Calculated properties

Cu2AlGaO4 (P-31m); revPBE (remark: doubtful: it includes the strain energy of another functional's geometry); formation energy -1.50 eV/atom
HgTiCO (P3m1); optB88-vdW; electron effective mass 0.48 m_e
orthorhombic Pb2TiVS6 (Pmm2); DFT (LDA); volume 21.2 Å³/atom
rhombohedral VSi6C7 (R3m); DFT-PBE; magnetic moment 0.06 μB/atom